DFT results

Pb3(BO3)2 (space group C2/m) was studied in r2SCAN+rVV10 with the gap of HSE06, with independent particles, where its max. principal optical refractive index extrapolated to zero photon energy equals 2.16 and its E_0 (Wemple-DiDomenico model) equals 7.3 eV.
A (10-1)-oriented surface of yttrium gallium nitride (YGa3N4) (space group Cm, no. 8) was studied in r2SCAN, where its surface energy γ equals 1.31 J/m².
Within r2SCAN, yttrium palladium antimonide (Y2PdSb2) (space group P-4m2, no. 115) is found to have a ρ of 6.62 g/cm³, a formation energy ΔE_cp relative to the most competing phases of 48 meV per atom, a cohesive energy of 4.74 eV per atom and a DOS(E_F) of 0.13 per eV per atom.
Within Boltzmann equation in r2SCAN+U, with Fe's mass set to 24.3, magnesium iron oxide (Mg2FeO4) (space group Cmmm, no. 65) (temperature: 300, mass of: Fe, mass: 24.3) (remark: without scattering by spins) is found to have a κ_ph along b (300 K, Peierls–Boltzmann equation, r²SCAN+U, mass substitution on one element) of 14.85 W/m·K and a c-axis lattice thermal conductivity at 300 K from the Boltzmann transport equation in r2SCAN+U with the atomic mass of one element modified of 36.19 W/m·K.
C15 GdCo2 was studied in r2SCAN, where its heat of formation equals -0.08 eV per atom.
Within r2SCANh, calcium aluminum tantalum oxide (Ca2AlTaO6) (space group P21/c, no. 14) is found to have a high-frequency dielectric constant of 3.84, a lowest optical phonon frequency at Γ of 108 cm^-1 and a highest Γ-point phonon frequency including LO–TO splitting of 865 cm^-1.
calcite-type FeBO3 (space group R-3c, no. 167) was studied in HSE06 with independent particles, at long wavelengths, where its long-wavelength birefringence in the independent-particle approximation with HSE06 bands equals 0.062 and its independent-particle refractive index n(λ → ∞) from the HSE06 band structure equals 1.99. As measured, it has a refractive index of 2.1 (calcite type, single crystal, at 525 nm).
Hg4SeS3 (space group Pmn21) was studied in r2SCAN, where its mean atomic volume equals 26.9 Å³/atom.